According to PBEsol, the (110) surface of Mn2FeGe (space group F-43m) (6.0 Å film) (remark: doubtful) has a magnetization M of 0.9 μB/atom.
According to v2-sregTM, BiPd6Ti (space group P4/mmm) has an electronic DOS in a window of about ±0.4 eV centered on the Fermi energy of 0.525 states/eV per atom.